With HSE06, we obtain for a Cr dopant on a Fe site in Sc2Fe3Ir in P63/mmc (sublattice concentration 1/18) (remark: doubtful: the run may have ended in a false, metastable or unconverged electronic or spin state) a density of states within about 0.4 eV of the Fermi energy of 0.426 states/eV per atom, a spin polarization ratio near the Fermi energy of 0.47 %, a total spin moment per cell of 1.013 μB and a highest spin magnetic moment among all atomic sites of 3.563 μB.
With PET-MAD-S 1.6 (machine-learned potential), we obtain for a neutral Se vacancy in Pt2S2SeTe in P2/m (24-atom cell, from the pure elements) (remark: doubtful: it includes the strain energy of another functional's geometry) a defect formation enthalpy ΔH_f of 2.00 eV.